Calculated properties

bare GaAs(110), surface Ga atom (bonded to 3 As, and to O of the adsorbate; 0.5 Å below the adsorbate-free surface's top heavy atom) beside intact adsorbed MeOH, coverage 0.74 per nm² / HSE06 ΔSCF on r²SCAN+rVV10 geometries (remark: its lab check passed, but had no case like this) / core-level Ga 2p3/2 binding-energy shift (relative to the substrate's own line) 0.20 eV
reaction Mo(EtCp)* + H* → Mo* + EtCpH* on Mo(110), EtCpH: 1-ethylcyclopentadiene / optB88-vdW//rev-vdW-DF2 (remark: this method puts whole depositions too far uphill) / reaction energy (each species adsorbed separately) 0.59 eV
pristine Ru(0001), inhibitor layer of trimethoxy(propyl)silane (bound by Si(nPr)(OMe)3 → SiC6H15O3* + ½ H2), cell footprint 1.57 nm² / r²SCAN+rVV10 (remark: this method missed its lab check on layers' densities and losses) / reaction energy per added molecule (from 0 to 0.6 per nm²) -1.76 eV / reaction energy per added molecule (from 0.6 to 1.3 per nm²) -1.41 eV / reaction energy per added molecule (from 1.3 to 1.9 per nm²) -1.11 eV / reaction energy per added molecule (from 1.9 to 2.5 per nm²) 0.70 eV
aqueous reaction Si(OH)2(OSiH3)(CH=CH2) + HF → SiF(OH)2(CH=CH2) + SiH3(OH), 1 mol dm⁻³ in pure water, undissociated forms, no explicit solvent / ωB97M-V/SMD//B3LYP-D4 (remark: checked against only a few measurements; the continuum hydrates HF too weakly) / Gibbs energy of reaction at 25 °C -32.1 kJ/mol / electronic energy of reaction -26.3 kJ/mol
amorphous InGaZnO$_4$ with 6.9 OH/nm², reaction O-H* + O-SiH2(NHtBu)* → (O)2SiH2* + tBuNH2 (later ligand exchange; following O-H* + SiH2(NHtBu)2 → O-SiH2(NHtBu)* + tBuNH2; the grafted Si is bonded to one O of the surface), cell cross-section 1.16 nm² parallel to the surface / ωB97M-V//r²SCAN+rVV10 (remark: r2SCAN+rVV10 missed its lab check on barriers; may be largely strain; one patch of a glass that a learned potential made; other bonds change too; the saddle covers only part of the step) / overall barrier (largest rise from any state to a later one, desorption included) 1.30 eV
aluminum (111) surface, bare before adsorption, with 3.6 × 10¹⁴ Br atoms/cm² adsorbed, reaction 1/2 Br2(g) → Br(surface), simulation cell with a 0.83 nm² cross-section parallel to the surface / rev-vdW-DF2//r²SCAN+rVV10 (remark: r2SCAN+rVV10 missed its lab check) / mean reaction energy (from zero up to this coverage) -1.75 eV / mean reaction energy (from 1.2 per nm² up to this coverage) -1.73 eV
CH3C(CH2)N adsorbed on Si-terminated TaSi2(10-12) / RPBE//rev-vdW-DF2 (remark: the same calculation in rev-vdW-DF2 missed its lab check; the surface itself rearranges) / formation energy (against CH4(g), NH3(g) and H2(g)) 3.33 eV
gas-phase dissociative ionization e⁻ + AlBr3(py) → AlBr3 + pyridine⁺ + 2 e⁻, py: pyridine / B2GP-PLYP-D3(BJ)//ωB97X-D3(BJ) (remark: not checked against measurements) / thermochemical threshold energy at 0 K 10.90 eV
LaRhAs [No. 109], r2SCAN-relaxed structure / LAK / mean Fermi velocity 4.31 ×10⁵ m/s
oxygen vacancy near the interface of silicon (001) with Si$_4$O$_5$N$_2$, at a depth of 2.7 Å in amorphous Si$_4$O$_5$N$_2$ from interface 2, 2-fold coordinated by Si / HSE06 hybrid DFT (remark: one site in one model; one charge is only metastable; a lower state of another sort isn't counted; this method missed its lab check) / transition level above valence band of Si (+2/+1) -0.36 eV / transition level below conduction band of Si (+2/+1) 1.49 eV / transition level above valence band of amorphous Si4O5N2 (+2/+1) 1.93 eV / transition level below conduction band of amorphous Si4O5N2 (+2/+1) 4.07 eV / transition level above valence band of Si (+2/0) -0.48 eV / transition level below conduction band of Si (+2/0) 1.61 eV
H atom transfer from adsorbed SiHF$_3$ to the Si-terminated Mo$_5$Si$_3$(110) surface, leaving SiF$_3$* / optB88-vdW//rev-vdW-DF2 (remark: the same calculation in rev-vdW-DF2 missed its lab check; the saddle is mainly another motion than the bond's breaking) / activation barrier from the adsorbed reactant 0.19 eV / energy of the transition state relative to the gas-phase reactant -0.12 eV
gas-phase reaction Zr(MeCp)2Me(OMe) → Zr(MeCp)Me(OMe) + MeCp / PBE0-D3(BJ) / shortest Zr-C distance to the leaving ligand in the reactant 2.515 Å / longest Zr-C distance to the leaving ligand in the reactant 2.570 Å / total Wiberg-Mayer bond order to the leaving ligand 1.12 / Bader charge on the leaving ligand in the reactant -0.51 e / electronic dissociation energy to unrelaxed fragments 463 kJ/mol